## MgNi2O4 (space group I41/amd), Ca substituting for Mg, 1 in 4
r²SCAN results
length of lattice vector a: 5.625 angstrom
unit-cell edge length c: 9.052 angstrom
doped-site bond distance d_avg, averaged over the 4 nearest neighbours: 2.144 angstrom
change in average atomic volume: 3.394 %

## AlB2-type chromium diboride, Al dopant on a Cr site (Al_Cr), 25% Al doping
revTPSS results
N(E) within ~0.4 eV of EF: 0.367 states/eV per atom
spin polarization P close to the Fermi level: 31.64 %
total spin magnetic moment of the cell: 4.875 μB
highest spin moment of any atom: 1.659 μB

## ordered Zr0.5Ti0.5O2 (space group P2/c)
GGA-PBEsol results
harmonic mean of the directional hole effective masses: 1.494 m0

## Li4BaAs2 (space group R-3m)
r²SCAN results
harmonic mean of the directional hole effective masses: 0.428 m0

## NbRh2Al3, (110) film, about 8 Å thick (on the ordered crystal's own axes)
HSE results
N(E) within ~0.2 eV of EF: 0.464 states/eV per atom

## D022 vanadium trialuminide, Zr dopant on an Al site (Zr_Al) (site 2 of 2), 3.7% Zr doping
GGA-PBEsol results
N(E) within ~0.4 eV of EF: 0.408 states/eV per atom

## Rb2HOCl (space group P21/m)
GGA-PBEsol results
formation energy per atom: -1.60 eV atom⁻¹

## Ti4Ru5Ga (space group P4/mmm)
PET-OMat-S (machine-learned potential) results
lowest zone-center optical phonon frequency (negative if imaginary): 66.38 cm-1

## Ir2InO6 (space group P-31m)
HISS results
remark: doubtful: the cell's symmetry or starting geometry may have kept it from a lower structure
net magnetization: 0.33 μ_B/atom

## Hf2NbTe2 (space group I4/mmm), isolated sheet, 3 layers thick
rev-vdW-DF2 results
electron work function: 4.12 eV

## Ca4Pt3 (space group R-3m), neutral Ca vacancy (V_Ca) (5-fold site), 28-atom host supercell
GGA-PBEsol results
N(E) within ~0.4 eV of EF: 0.322 states/eV per atom

## V4WIr5 (space group P4/mmm), (110) surface, 3.9 Å film
r²SCAN results
average nearest-neighbor distance ⟨dNN⟩: 2.482 angstrom
film thickness (nucleus to nucleus): 2.223 angstrom
smallest interatomic separation: 2.467 angstrom